DFT results

CoP in Pnma, (100) surface, 5.0 Å film by GGA-PBEsol -> average nearest-neighbor distance ⟨d_NN⟩ 2.165 Å, distance between the top and bottom atomic planes of the slab 4.264 Å, shortest nearest-neighbor distance 2.159 Å
scandium gallium carbide (ScGa₃C₃) in #187, (112̄0) surface plane, 6.9 Å film by r²SCAN -> average nearest-neighbor distance ⟨d_NN⟩ 1.984 Å, distance between the top and bottom atomic planes of the slab 5.206 Å, shortest nearest-neighbor distance 1.852 Å
magnesium zinc oxide (Mg₄ZnO₅) in #12, (100) surface plane, 4.3 Å film by r²SCAN -> average nearest-neighbor distance ⟨d_NN⟩ 1.856 Å, distance between the top and bottom atomic planes of the slab 3.316 Å, shortest nearest-neighbor distance 1.803 Å
AuCuSn2 in P-3m1, (11-20) surface, 8.6 Å film by GGA-PBE -> average nearest-neighbor distance ⟨d_NN⟩ 2.705 Å, distance between the top and bottom atomic planes of the slab 6.497 Å, shortest nearest-neighbor distance 2.674 Å
lithium nickel phosphide (LiNiP) in #129, (100) surface plane, 7.5 Å film by GGA-PBE -> average nearest-neighbor distance ⟨d_NN⟩ 2.317 Å, distance between the top and bottom atomic planes of the slab 5.867 Å, shortest nearest-neighbor distance 2.133 Å
GeBi2Te4 in R-3m, sheet, 1 layer by rev-vdW-DF2 -> average nearest-neighbor distance ⟨d_NN⟩ 3.036 Å, out-of-plane distance between the outermost atoms 11.07 Å, a 4.331 Å
titanium (Ti) in #225, (110) surface plane, 4.3 Å film by GGA-PBEsol -> average nearest-neighbor distance ⟨d_NN⟩ 2.708 Å, distance between the top and bottom atomic planes of the slab 2.653 Å, shortest nearest-neighbor distance 2.653 Å
ScIn2Cu3O6 in C2/m, (010) surface, 14.8 Å film by r²SCAN -> average nearest-neighbor distance ⟨d_NN⟩ 1.898 Å, distance between the top and bottom atomic planes of the slab 12.99 Å, shortest nearest-neighbor distance 1.806 Å
intermetallic PtAuSn₈, (010)-oriented film, about 12 Å thick (on the ordered crystal's own axes), with Ge for the outermost Sn by GGA-PBE -> average nearest-neighbor distance ⟨d_NN⟩ 2.760 Å, out-of-plane distance between the outermost atoms 8.373 Å, substituent–host NN distance in the slab 2.618 Å
2H-TaS2 in P63/mmc, sheet, 3 layers by PBE+D3(BJ) -> average nearest-neighbor distance ⟨d_NN⟩ 2.470 Å, out-of-plane distance between the outermost atoms 15.20 Å, average layer spacing d_avg 6.027 Å
KSbSe2 in P2/c, (001) surface, 18.8 Å film by GGA-PBE -> average nearest-neighbor distance ⟨d_NN⟩ 2.767 Å, distance between the top and bottom atomic planes of the slab 16.05 Å, shortest nearest-neighbor distance 2.512 Å
intermetallic TaWMo(010) surface in #42, 11.3 Å film by GGA-PBEsol -> average nearest-neighbor distance ⟨d_NN⟩ 2.705 Å, distance between the top and bottom atomic planes of the slab 9.149 Å, shortest nearest-neighbor distance 2.668 Å
intermetallic KHg₂, (110)-oriented film, about 9 Å thick, with Zn for the outermost Hg by GGA-PBEsol -> average nearest-neighbor distance ⟨d_NN⟩ 2.990 Å, out-of-plane distance between the outermost atoms 7.117 Å, substituent–host NN distance in the slab 2.697 Å
SbNbSe₄ in #10, free-standing 2D crystal, 2 layers by PBE+D3(BJ) -> average nearest-neighbor distance ⟨d_NN⟩ 2.600 Å, out-of-plane distance between the outermost atoms 9.099 Å, average layer spacing d_avg 5.873 Å
intermetallic Hf₂RuNi(110) surface in #123, 4.5 Å film by GGA-PBEsol -> average nearest-neighbor distance ⟨d_NN⟩ 2.538 Å, distance between the top and bottom atomic planes of the slab 2.253 Å, shortest nearest-neighbor distance 2.517 Å
scandium gallium nitride (ScGaN₂) in #156, (112̄0) surface plane, 6.8 Å film by GGA-PBE -> average nearest-neighbor distance ⟨d_NN⟩ 1.945 Å, distance between the top and bottom atomic planes of the slab 5.261 Å, shortest nearest-neighbor distance 1.875 Å